DFT results

formula	space group	theory	cell volume per atom [Å³/atom]
Ba$_{3}$Sr$_{3}$As$_{4}$P$_{2}$	P$\bar{6}$2m	r²SCAN+rVV10	32
PuIClF	R3m	r²SCAN+rVV10	26
Nb$_{6}$W$_{2}$Mo	C2/m	r2SCAN meta-GGA	17
Fe$_{2}$NiP	I$\bar{4}$	r2SCAN meta-GGA	11